Calculated properties

With DFT-r2SCAN, we obtain for MgScHf2N4 (Imma) a bulk modulus K of 223 GPa. With r2SCAN+U, we obtain for Br12 Ce2 Rb5 (C2/m) a magnetization of 0.016 T and a P(E_F) of 100 %. Calculations on Ag7 Cs1 S4 (P4/n) with DFT-r2SCAN yield an E(VB) − E(VB−1) of 0.00 eV. With DFT-r2SCAN, we obtain for Hg2 O6 Pb1 S1 (P-1) an average Bader volume of Pb of 20.9 Å³, an average Bader volume of Hg of 22.9 Å³, an average Bader volume of S of 3.5 Å³ and an average Bader volume of O of 14.7 Å³. Calculations on Co1 La2 Si1 (P21/m) with DFT-r2SCAN yield a volume per atom of 25.3 Å³/atom. Calculations on Ag2 Al1 Ga1 (C2/c) with DFT-r2SCAN yield an average Bader volume of Ag of 18.8 Å³, an average Bader volume of Ga of 16.8 Å³ and an average Bader volume of Al of 12.2 Å³. With r2SCAN+rVV10, we obtain for MnAl2Te4 (Fd-3m) a magnitude of the Mn spin magnetic moment with spin-orbit coupling of 4.30 μ_B. With DFT-HSE06, we obtain for Ba2 Bi1 Ni1 O6 (Fm-3m) a largest sphere-integrated Ni moment magnitude of 1.32 μ_B. With DFT-r2SCAN, we obtain for Cd1 Mg1 S2 (C2/m) a bulk modulus K of 64 GPa. With r2SCAN+U, we obtain for Ir1 Ni1 O4 (Cmmm) a density of states at the Fermi level of 0.26 per eV per atom. Calculations on As2 Ca1 Cu2 Li2 (R-3m) with DFT-r2SCAN yield a ΔH_f of -0.75 eV atom⁻¹. Calculations on Cu2 Ni1 Zn9 (P-1) with DFT-r2SCAN yield a first-neighbor distance r(Zn–Zn) of 2.56 Å, a first-neighbor distance r(Cu–Zn) of 2.59 Å and a first-neighbor distance r(Ni–Zn) of 2.60 Å. With r2SCAN+U, we obtain for Cu1 O24 P6 Sn2 Ti3 (P1) a CBM effective mass of 16.00 m_e. With DFT-r2SCAN, we obtain for Mg2 Na3 Np1 S6 (C2/m) an energy above hull (E_hull) of 19 meV/atom, a cohesion energy of 3.97 eV atom⁻¹, a ρ of 3.67 g/cm^3 and a ΔH_f (incl. SOC) of -1.584 eV atom⁻¹. With DFT-HSE06, we obtain for lithium metaniobate (LiNbO3) (P21/c) a theoretical E_g (direct) of 4.95 eV and a theoretical E_g (with SOC) of 4.89 eV. When LiNbO3 (R3c) is measured, the smallest direct gap is 3.8 eV (single crystal, optical absorption). When LiNbO3 (trigonal, R3c) is measured, the band gap is 4.2 eV (single crystal). With DFT-r2SCAN, we obtain for HfNbAs2Te2 (Imm2) a theoretical E_g (with SOC) of 0.00 eV. Calculations on C19H20O (Cmc21) with r2SCAN+rVV10 shifted to the HSE06 gap yield a refractive index for 589 nm light polarised parallel to the a-axis of 1.97, an index of refraction along b at a wavelength of 589 nm of 1.72 and a refractive index at 589 nm for light polarized along c of 1.74. With DFT-r2SCAN, we obtain for Si5 Sr3 (Fdd2) a mean Bader charge on strontium atoms of 1.37 e and a mean Bader charge on silicon atoms of -0.82 e. With r2SCAN+U shifted to the HSE06 gap, we obtain for Mn1 Na1 O4 Pb1 (Imma) a zero-frequency electronic refractive index of 2.08, an ε_∞ of 4.33, a refractive index at 589 nm of 2.19, a long-wavelength birefringence of 0.205, a Δn(589 nm) of 0.220 and a direct absorption onset at α = 1 μm⁻¹ of 2.75 eV. Calculations on Sn6 Ta6 Y1 (P6/mmm) with DFT-r2SCAN yield an yttrium electric field gradient (V_zz) of -2.69 ×10²¹ V/m², an Y quadrupolar asymmetry parameter η_Q of 0.00, a tantalum electric field gradient (V_zz) of -31.8 ×10²¹ V/m², a Ta quadrupolar asymmetry parameter η_Q of 0.89, a modulus of the tantalum nuclear quadrupole coupling e²Qq/h of 2434 MHz and a highest-frequency Ta NQR line of 477 MHz. With r2SCAN+U, we obtain for Rb2Ni3RhF12 (R-3m) a 2p orbital population per F atom (occupied states) of 5.7 and an occupied F 2p band center relative to the Fermi level of -3.83 eV. With DFT-r2SCAN, we obtain for Ge4 Ir2 La1 Y1 (Immm) a lanthanum electric field gradient (V_zz) of 8.93 ×10²¹ V/m², a La quadrupolar asymmetry parameter η_Q of 0.76, a modulus of the lanthanum nuclear quadrupole coupling e²Qq/h of 44.5 MHz, a highest-frequency La NQR line of 8.95 MHz, an yttrium electric field gradient (V_zz) of -3.11 ×10²¹ V/m² and an Y quadrupolar asymmetry parameter η_Q of 0.04. With DFT-r2SCAN, we obtain for PZT 20/80 (Pb5ZrTi4O15) (Cmm2) an electron effective mass along [100] of 0.69 m_e and an electron effective mass along b of 0.92 m_e. Calculations on the Mössbauer hyperfine parameters of 237Np in Ce1 Np1 S6 Sr2 (P21/c) with r2SCAN+rVV10 yield a δ(Np) relative to NpAl2 of -6 mm/s.